PET-OMAD-S (machine-learned potential) run on AgGaS2 (Amm2) finished: formation energy from the elements = -0.39 eV atom⁻¹; vs experiment: AgGaS2 (I-42d): formation enthalpy -302.8 kJ/mol, or -0.7846 eV/atom (298 K, EMF)
PBEsol run on K2Hg2PSb (P-6m2) finished: wavenumber of the lowest-lying optical phonon at the Brillouin zone centre (negative if imaginary) = -32.08 cm-1